Calculated properties

Q: What does DFT (r2SCAN) give for PrCo₃Ga₂ (P6/mmm)?
A: The occupation n_4p per Ga atom is 2.4 and the band center ε_4p − E$_F$ of occupied Ga states is -3.43 eV.

Q: What does DFT (r2SCAN) give for La$_4$Mg$_7$Sn$_6$ (C2/m)?
A: The Bader partial charge averaged over La sites is 1.36 e, the Bader partial charge averaged over Mg sites is 1.42 e and the Bader partial charge averaged over Sn sites is -2.57 e.